PbSiCSn (Pmm2, no. 25)
functional: GGA-PBEsol
density: 6.854 g/cc
avg. NN distance rNN: 2.198 Å
lattice parameter a: 3.097 Å
b lattice parameter: 3.405 Å
unit-cell edge length c: 8.407 Å
average of the 2 shortest interatomic distances from the Pb site: 2.882 Å